{"compound": "antiperovskite Fe3CuN", "method": "PBE", "formation energy [eV per atom]": 0.0}